Simulation summary

According to r²SCAN+rVV10, the reaction Si-O + HBr → Si-Br + H-O of one molecule with one Si-O bond in OSG network (SiCOH) of composition Si27C18O45H54 with 1.5 silicon atoms per CH3 group (at one 1.64 Å bond picked for a low product, with the attacked Si bonded to 3 O and 1 C, and the leaving O to 2 Si at an angle of 134° to the bond, at the transition state) (remark: the glass is a bond-switching model) has a separation between the Si under attack and the departing O of 1.93 Å, a Si–Br distance (attacked atom to the molecule's Br) of 2.68 Å, a separation between the incoming molecule's Br and the transferred H of 2.04 Å and a distance between the leaving-group oxygen and the transferring hydrogen of 1.00 Å.